Computed values

| Formula | Case | Theory | Remark | Result |
|---|---|---|---|---|
| bare NiAl(110) | N atom (bonded to 2 H, and to Al and Ni of the surface) of intact adsorbed NH2, coverage 1.08 per nm² | RPBE ΔSCF on r2SCAN+rVV10 geometries | not checked against measurements | N 1s binding energy shift relative to N bonded to 3 H in gas-phase NH₃, with the work function of the adsorbate-free surface added -2.87 eV |
| rock salt Al0.67Sc0.33N with Y on 2.08% of the cation sites | stress-free, one quasi-random Al31Sc16YN48 cell | GGA-PBEsol | the same calculation in r2SCAN+rVV10 missed its lab check | energy above the wurtzite phase 38.6 meV per formula unit |
| C₆H₆-covered Mo/N-terminated β-Mo₂N(001) surface | periodic surface cell of 1.08 square nanometres | RPBE//rev-vdW-DF2 | not checked against measurements; at best metastable in rev-vdW-DF2 | mean adsorption energy per adsorbate at 2.8 per nm² (negative values mean binding) 0.17 eV |
| alpha-quartz silicon(IV) oxide | Ge(Si)-Hᵢ associate, charge 0, spin 1/2, about C1 symmetry, nucleus: O with 1 Si at 1.60 Å and 1 Ge at 1.74 Å, 1.74 Å from the atom with the most spin | HSE | this charge is never the stable one | ¹⁷O isotropic hyperfine coupling constant -86.3 MHz; anisotropic ¹⁷O hyperfine coupling constant b (A∥ = a + 2b) -15.4 MHz; ¹⁷O quadrupole coupling constant -6.58 MHz; asymmetry of the EFG tensor 0.19; Voronoi spin population of the atom 0.090 electrons; site-projected net spin of s character (PAW sphere) 0.010 electrons |
| amorphous In-Ga-Zn oxide (In:Ga:Zn = 1:2:1) | In atom (bonded to 6 O; 3.93 Å from the defect) at interstitial H (charge -1; as a hydroxyl; nearest metals Zn at 2.4 Å, Ga at 2.5 Å, Zn at 2.6 Å, Ga at 2.7 Å and Zn at 2.7 Å) | LAK on r2SCAN geometries | such values missed their lab check, which had only other elements; a learned potential made the glass; it may ionize in a larger cell; metals trap two of the electrons, and in HSE06 such forms are almost never as stable as charge +1; the sign means little, as η is near 1 | ¹¹⁵In quadrupole coupling C_Q (eQV_zz/h) 111 MHz |
| gaseous SnMe2Cl2 | name: dichlorodimethyltin | binary-encounter-Bethe (BEB) theory on Hartree-Fock orbitals with an ωB97M-V threshold | not checked against measurements | maximum total electron-impact ionization cross section 15.4 Å²; electron energy E_max at peak ionization cross section 70 eV |
| two-atom system of uncharged C and Tl in free space | lowest state found, head-on (180° c.m. scattering), c.m. energies | scalar-relativistic ωB97M-V | not checked against measurements | closest-approach distance at 300 eV 0.672 Å; closest-approach distance at 1000 eV 0.461 Å; closest-approach distance at 3000 eV 0.3052 Å |
| aluminium nitride | Y(Al) defect, neutral charge state | r²SCAN | - | off-centre shift of yttrium relative to the lattice site 0.06 Å |
| gaseous SeHEt | name: ethylhydridoselenium | ωB97M-V//ωB97X-D3(BJ) | - | cation energy change on optimisation from the neutral molecule's geometry -0.03 eV |
| wurtzite AlN with 27.1% Sc on the cation sublattice | (0001)-oriented film at -1% biaxial strain, single Al₃₅Sc₁₃N₄₈ special quasirandom structure | r2SCAN+rVV10 | - | mean Bader charge on Al atoms 2.50 e; mean Bader charge on Sc atoms 1.88 e; mean Bader charge on N atoms -2.33 e |
| intermediate in the aqueous cleavage of the Si-Si bond of SiH2(OH)-SiH2CH3 (a cluster model of carbon-doped silicon) by HF2⁻ | 3 further explicit waters, etchant at 1 mol/L, associative path; at this point: adduct | ωB97M-V/SMD//B3LYP-D4 | - | WBI of the Si–Si bond to the leaving group 0.95; partial charge on the central Si from IAO population analysis 0.88 e; partial charge on the leaving silicon from intrinsic atomic orbital analysis 0.56 e; bond order (Wiberg) of the new Si–F linkage 0.35 |
| the gas-phase dissociative ionization e⁻ + InMe2(NMe3) → InMe2⁺ + NMe3 + 2 e⁻ | - | r2SCAN-D4//ωB97X-D3(BJ) | not checked against measurements | thermochemical threshold E_th(0 K) 6.58 eV |
| S_W in free-standing monolayer 2H-WS₂ under 2% biaxial tensile strain | - | dielectric-dependent range-separated hybrid r2SCAN | such values missed their lab check | trap level E_t − E_v (0/+) 0.32 eV; trap depth E_c − E_t (0/+) 2.10 eV; charge-state transition energy E(+1/0) on the absolute vacuum scale -6.00 eV; trap level E_t − E_v (-/0) 1.79 eV; trap depth E_c − E_t (-/0) 0.63 eV; charge-state transition energy E(0/-1) on the absolute vacuum scale -4.53 eV |
| amorphous phase of Ir₆₅P₃₅ | melt-quenched, static structure | PBEsol + Kubo-Greenwood | the same calculation in r2SCAN missed its lab check on glasses; a learned potential made the glass | residual (temperature-independent) part of the resistivity 192 uOhm cm |
| C₂H₂(ads) on Ru(101̄1) | - | rev-vdW-DF2 | - | change in zero-point vibrational energy (ZPVE) upon adsorption 0.05 eV; net QTAIM charge on the adsorbate -0.66 e; adsorption-induced work function change at a coverage of one adsorbate per 0.93 nm² -0.43 eV; ω_max of the adsorbate (harmonic) 2986 1/cm |
| Ru on W's site in amorphous W4N | mean over sites | RPBE on r2SCAN geometries | not checked against measurements; a learned potential made the glass; sites were chosen for an easy hop of the host's atom | attractive interaction energy with a neighbouring W vacancy (negative if repulsive) -0.05 eV; energy barrier for hopping into an adjacent W vacancy 0.70 eV; activation energy offset from tungsten self-diffusion by vacancy hopping (migration energy difference minus vacancy binding energy) 0.01 eV |
| the gas-phase dissociation Ir(MeCp)(C2H4) → Ir(MeCp) + C2H4 | - | PBE0-D3(BJ)//ωB97X-D3(BJ) | not checked against measurements | bond cleavage energy at 0 K 3.12 eV |
| Ga dangling bond (backed by three N) with added H near the interface of Al2O3 on Al0.25Ga0.75N(0001) | at a depth of 0.8 Å in Al₀.₂₅Ga₀.₇₅N, measured from interface 1 between its Ga face (0001) and Al₂O₃ | HSE | one site in one model; the passivant doesn't stay bonded at the defect; the defect moves or rebonds away from this site | total spin moment in charge state +2 0.00 μB |
| hafnon (hafnium(IV) silicate) | F(O) defect, charge +1, atom: Hf with 7 O at 2.03 to 2.29 Å and 1 F at 2.28 Å, 2.3 Å from the defect | r2SCAN ΔSCF | such values missed their lab check, which had only other elements; the frozen core may make Hf's shifts 10 to 20% too large | E_B(Hf 4f) − E_B(Hf 4f, perfect crystal) 0.58 eV; initial-state term of ΔE_B(Hf 4f) (defective minus perfect crystal) 0.58 eV; screening contribution to the Hf 4f binding-energy shift with respect to the pristine crystal 0.00 eV |
| Si at the Σ3 (112)[1-10] symmetric tilt grain boundary in fcc Rh | substituting for Rh, 2.83 solute atoms per nm² | r²SCAN | - | minimum Si–Rh separation 2.51 Å; Q_Bader of solute Si 0.75 e; change in grain boundary normal expansion with respect to the clean boundary -0.05 Å |
| gas-phase dissociative ionization e⁻ + Ta(NtBu)(OH)2 → Ta(NtBu)(OH)⁺ + OH + 2 e⁻ | - | ωB97M-V//ωB97X-D3(BJ) | not checked against measurements | thermochemical threshold E_th(0 K) 12.17 eV |
| coherently strained V film on clean W-terminated WC(0001) | - | rev-vdW-DF2 | the same calculation in r2SCAN+rVV10 missed its lab check on wetting; the program warned about an electronic state | cohesive energy per atom of the first monolayer on the substrate, including film–substrate bonding, vs. free atoms (positive = bound) 5.18 eV |
| cubic zinc-blende Al₀.₈₃Sc₀.₁₇N with 2.08% of the cations substituted by Gd | relaxed lattice parameters and positions (zero stress), one Al₃₉Sc₈GdN₄₈ SQS, no configurational averaging | r2SCAN+rVV10 | - | Al effective coordination number 4.0; average bond length l_av of Al 1.904 Å; Sc effective coordination number 4.0; average bond length l_av of Sc 2.063 Å; Gd effective coordination number 4.0; average bond length l_av of Gd 2.207 Å |
| clean cubic TaN(100) in a distorted geometry | Si atom (bonded to 3 C and Cl) of intact adsorbed SiMe3Cl, θ = 0.65 nm⁻² | RPBE ΔSCF on r2SCAN+rVV10 geometries | not checked against measurements; the thin slab distorts; the surface is metastable, as it has a lower form; the slab is probably too thin, so it may be 0.4 eV off; at best metastable, as a reacted form is lower; the hole is probably overscreened in this small cell | Si 2p3/2 XPS chemical shift vs. Si bonded to 3 C and Cl in TMCS vapor with the work function of the adsorbate-free surface added -1.32 eV |